Calculations on Mg5In2Si2 [Cmce] with DFT (r2SCAN) yield a density of states at the Fermi level of 0.27 per eV per atom.
Calculations on KBa4Np3O12 [Im-3m] with DFT (r2SCAN) yield an energy offset ΔE to the next same-spin valence band of 0.01 eV.
Calculations on Er2Au2In [P4/mbm] with DFT (r2SCAN) yield a N(E_F) with SOC of 0.57 per eV per atom.
With DFT (r2SCAN), we obtain for TiTaFe2 [P4/mmm] a size of the Ta NMR quadrupolar coupling C_Q of 178 MHz, a highest NQR transition frequency for Ta of 38.2 MHz, an EFG V_zz (Fe) of 0.09 ×10²¹ V/m² and a (V_xx − V_yy)/V_zz at the Fe site of 0.00.
With r²SCAN+rVV10 shifted to the HSE06 gap, we obtain for C14H11EuN2O11 [P-1] a long-wavelength index of refraction of 1.74, an ε_∞ of 3.04, a refractive index at a wavelength of 589 nm of 1.79, a static electronic birefringence of 0.363, a birefringence (λ = 589 nm) of 0.406 and a constringence of 18.
With r²SCAN shifted to the HSE06 gap, we obtain for Cd2BeO3 [Cmc2_1] a long-wavelength index of refraction of 2.03, an ε_∞ of 4.13, a refractive index at a wavelength of 589 nm of 2.16, a static electronic birefringence of 0.011, a birefringence (λ = 589 nm) of 0.023 and a direct absorption edge (α = 1 μm⁻¹) of 2.44 eV.
With DFT (r2SCAN), we obtain for TaP2O7 [Pa-3] a magnetic polarization J of 0.080 T.
With DFT (r2SCAN), we obtain for LaMgZn [Pmma] an interband ε_2 at 0.5 eV of 68, an interband ε_2 at 0.75 eV of 52, an interband ε_2 at 1 eV of 45, an interband ε_2 at 1.25 eV of 38, an interband ε_2 at 1.5 eV of 31 and an interband ε_2 at 2 eV of 17.
With DFT (r2SCAN), we obtain for NbAuB [Cmcm] a ΔH_f of -0.50 eV/atom.
With DFT (r2SCAN), we obtain for HfAl2 [Fd-3m] (remark: metallic, and in good metals electrons carry most of the heat) a B/G ratio of 1.20, a speed of sound (longitudinal) of 5.99 km s⁻¹, a shear-wave speed c_s of 3.77 km s⁻¹, a Debye sound velocity v_D of 4.15 km s⁻¹, a Debye temperature T_D of 479 K and a minimal lattice thermal conductivity (k_min) of 1.1 W/(m K).
Calculations on NbGa2Al [I4/mmm] with DFT (r2SCAN) yield an avg. Bader charge (Nb) of 0.11 e, an avg. Bader charge (Ga) of -0.42 e and an avg. Bader charge (Al) of 0.73 e.
Calculations on C7H7Br [P21] with r²SCAN+rVV10 yield a m_e* of 3.50 mₑ.
Calculations on CaLaCuTe2Se [Cmcm] with r²SCAN+rVV10 yield a pressure coefficient of the band gap dE_g/dP of -38.0 meV/GPa, a theoretical V(dE_g/dV) of 1.82 eV, a theoretical V(∂E_g^dir/∂V) of 1.00 eV and a modulus of hydrostatic compression of 47.9 GPa.
With DFT (r2SCAN), we obtain for Mg2PuN3 [Pnma] an electron effective mass m_e* along the b direction of 2.6 mₑ.
With DFT (r2SCAN), we obtain for Sr2AcAlO5 [I4/mcm] a ΔH_f of -3.31 eV/atom.
Calculations on Tl2BaMo2O8 [R-3m] with r²SCAN shifted to the HSE06 gap yield a real part of the refractive index at 589 nm with the electric field perpendicular to c of 2.12 and a refractive index along the c axis at 589 nm of 2.11.
With DFT (r2SCAN), we obtain for YZrTaN3 [P2_1/m] an avg. Bader charge (Y) of 1.90 e, an avg. Bader charge (Zr) of 2.02 e, an avg. Bader charge (Ta) of 1.64 e and an avg. Bader charge (N) of -1.85 e.
With r²SCAN+rVV10 shifted to the HSE06 gap, we obtain for iridium(IV) iodide [C2/m] an index of refraction at 589 nm along a principal axis tilted 29° from a of 2.63, a n_b(589 nm) of 2.65 and a principal index of refraction at λ = 589 nm with vibration direction 14° from c of 3.26.
With r²SCAN + SOC, we obtain for CsTlSiSe2S [C2/m] an E_g (r2SCAN+SOC) of 2.59 eV.
With DFT (r2SCAN), we obtain for ErRu2Si2 [I4/mmm] an EFG V_zz (Ru) of 6.25 ×10²¹ V/m², a (V_xx − V_yy)/V_zz at the Ru site of 0.00, a size of the Ru NMR quadrupolar coupling C_Q of 69.5 MHz, a highest NQR transition frequency for Ru of 20.9 MHz, an EFG V_zz (Si) of 2.00 ×10²¹ V/m² and a (V_xx − V_yy)/V_zz at the Si site of 0.00.
Calculations on Mn2FeGaO6 [P1] with r²SCAN+U yield a mean atomic volume of 10.1 Å3/atom.
Calculations on Pd2Au3Sn2 [C2/m] with DFT (r2SCAN) yield a ΔH_f of -0.22 eV/atom.
With DFT (r2SCAN), we obtain for ZnSc6Se3S2 [C2/m] an unscreened Drude plasma frequency ħω_p of 3.29 eV, a lowest of the three principal unscreened plasma energies of 2.97 eV, an energy of the lowest plasmon mode of 18.28 eV, a negative of the ratio of the real to the imaginary part of the permittivity at 633 nm of 0.24, a solar absorptivity of the opaque material of 51 % and a daylight transmittance of a 10 nm film of 47 %.
Calculations on K2HgGeCl6 [R3] with r²SCAN+rVV10 shifted to the HSE06 gap yield a long-wavelength index of refraction of 2.09, an ε_∞ of 4.35, a refractive index at a wavelength of 589 nm of 2.38, a static electronic birefringence of 0.031, a birefringence (λ = 589 nm) of 0.043 and a direct absorption edge (α = 1 μm⁻¹) of 2.61 eV.
Calculations on Bi2GeO5 [C2/c] with hybrid DFT (HSE06) yield a theoretical energy gap of 3.83 eV. When Bi2GeO5 (orthorhombic, Cmc21) is measured, the optical gap is 3.35 eV (powder, nanostructure, from absorption edge near 370 nm, nanosheet microflowers, UV-vis diffuse reflectance).
With DFT (r2SCAN), we obtain for MnPd3Au [C2/c] a mean Bader basin volume V_Bader of Mn of 11.0 Å3, a mean Bader basin volume V_Bader of Pd of 16.0 Å3 and a mean Bader basin volume V_Bader of Au of 18.1 Å3.
With DFT (r2SCAN), we obtain for BaRuSbO6 [P312] an elastic modulus c11 of 203 GPa, an elastic modulus c12 of 104 GPa, an elastic modulus c13 of 56.1 GPa, an elastic modulus c33 of 110 GPa, an elastic modulus c44 of 35.2 GPa and an elastic modulus c15 of -15.5 GPa.
Calculations on W3MoTe2Se4S2 [P3m1] with r²SCAN+rVV10 yield a pressure coefficient of the band gap dE_g/dP of 5.3 meV/GPa, a theoretical V(dE_g/dV) of -0.20 eV, a theoretical V(∂E_g^dir/∂V) of -1.53 eV and a modulus of hydrostatic compression of 38.2 GPa.
With DFT (r2SCAN), we obtain for Sr2Cu2O5 [Ima2] a total magnetic moment per atom of 0.00 μB/atom.
With r²SCAN + SOC, we obtain for Ag2GaSbS4 [Pmn2_1] a valence-band spin-splitting energy of 0.00 meV, a valence-band linear Rashba/Dresselhaus spin-splitting coefficient of 0.06 eV Å and a CB spin splitting of 5 meV.
Calculations on C16H40CuN14 [I4/m] with hybrid DFT (HSE06) yield a largest magnitude of the magnetisation integrated over one Cu-centred atomic sphere of 0.62 μ_B.
With DFT (r2SCAN), we obtain for BaCo2Al9 [P6/mmm] a ratio of absorption cross-section to particle volume for a small sphere suspended in water at wavelengths of 400 to 700 nm of 10 μm²/μm³ and a ratio of absorption cross-section to particle volume for a small sphere suspended in water at wavelengths of 700 to 1350 nm of 2.4 μm²/μm³.